Task: estimate the HSE06 result for GeSb2O5 (space group C2/c, No. 15).
Answer: calculated E_g^dir 3.97 eV, calculated band gap including spin-orbit coupling 3.74 eV, ρ_calc 5.39 g/cm3 and energy relative to the most stable decomposition products 48 meV per atom